crystal, case, functional, remark, quadrupole coupling C_Q of ¹⁷O [MHz]
non-crystalline InGaZnO₄ formed by cooling at 270 kelvin per picosecond, "O atom (bonded to 2 Ga and 2 Zn; 3.63 Å from the defect) at interstitial H (charge -1; as a hydroxyl; nearest metals Zn at 2.4 Å, Zn at 2.5 Å, In at 2.7 Å, In at 2.8 Å and Ga at 3.2 Å)", LAK on r2SCAN geometries, "such values missed their lab check; a learned potential made the glass; metals trap two of the electrons, and in HSE06 such forms are almost never as stable as charge +1", -2.87